Calculated properties

hybrid DFT (HSE06) predicts that monoclinic NiCu2 (space group C2/m) (at 16 GPa) has a density of states within about 0.2 eV of the Fermi level of 0.338 states/eV per atom.
hybrid DFT (HSE06) gives tetragonal Ti6CoAg (space group I4/mmm) a density of states within about 0.2 eV of the Fermi level of 0.546 states/eV per atom, a shear modulus (Hill average) of 56.94 GPa, a Young's modulus (Hill average) of 150.1 GPa, an elastic constant C11 of 202.9 GPa, an elastic constant C12 of 90.14 GPa and an elastic constant C13 of 123.9 GPa.
rev-vdW-DF2 predicts that trigonal Nb2GeSTe (space group P3m1) has a density of states within about 0.2 eV of the Fermi level of 0.478 states/eV per atom.
DFT (LDA) gives cubic Pd6Cu2B (space group Fm-3m) a density of states within about 0.2 eV of the Fermi level of 0.564 states/eV per atom.
PBEsol+SOC predicts that orthorhombic Ni2AlB2 (space group Cmmm) has a density of states within about 0.2 eV of the Fermi level of 0.243 states/eV per atom.
mBEEF gives Zr6CO2 (space group P-31m) (on the lattice of Ti6CO2) a density of states within about 0.2 eV of the Fermi level of 0.763 states/eV per atom.
SCAN predicts that monoclinic TaPt2Se4STe (space group Cm) has a density of states within about 0.2 eV of the Fermi level of 0.404 states/eV per atom.
optB86b-vdW predicts that orthorhombic Zr3ZnP (space group Cmcm) (on the lattice of Zr3SiP) has a density of states within about 0.2 eV of the Fermi level of 0.937 states/eV per atom.
DFT (LDA) predicts that Cu2AuTe6 (space group P-31m) (on the lattice of Pd2AuTe6) has a density of states within about 0.2 eV of the Fermi level of 0.494 states/eV per atom.
DFT (LDA) predicts that trigonal ordered SnS1.5Te0.5 (space group P3m1) (-1.5% uniaxial strain along [1-100]) has a density of states within about 0.2 eV of the Fermi level of 0.271 states/eV per atom.
DFT (LDA) gives tetragonal NbOF2 (space group P4/mmm) a density of states within about 0.2 eV of the Fermi level of 0.409 states/eV per atom, a mean Fermi velocity of 4.959 10⁵ m/s, a shear modulus (Hill average) of 57.17 GPa, a Young's modulus (Hill average) of 152.8 GPa, an elastic constant C11 of 349.4 GPa and an elastic constant C12 of 22.28 GPa.
optPBE-vdW predicts that hexagonal FeGa6Ge2 (space group P-62m) (on the lattice of FeAl6Ge2) has a density of states within about 0.2 eV of the Fermi level of 0.374 states/eV per atom.
MVS predicts that Ta5AlC2 (space group P-6m2) (on the lattice of Hf5AlC2) has a density of states within about 0.2 eV of the Fermi level of 0.455 states/eV per atom.
DFT (r2SCAN) predicts that cubic Laves phase EuRh2 (-3.6% biaxial strain in the (001) plane, other dimensions held) has a density of states within about 0.2 eV of the Fermi level of 2.044 states/eV per atom, a spin polarisation near the Fermi level of 77.11 %, a largest spin moment on one atom of 6.414 μB, an energy relative to the unstrained cell of 50.90 meV/atom and a mean in-plane stress, positive in tension of -13.45 GPa.
DFT (LDA) gives monoclinic Y2FeC2 (space group C2/m) (no spin) a density of states within about 0.2 eV of the Fermi level of 0.829 states/eV per atom.
DFT (r2SCAN) gives MnP-type WP (space group Pnma) (+5.4% shear strain between [001] and [100]) a density of states within about 0.2 eV of the Fermi level of 0.373 states/eV per atom, an energy relative to the unstrained cell of 23.91 meV/atom and a shear stress of 9.544 GPa.